Calculated properties

[r2SCAN] NaCuH3 in Pm-3m: magnetic moment = 0.00 μB/atom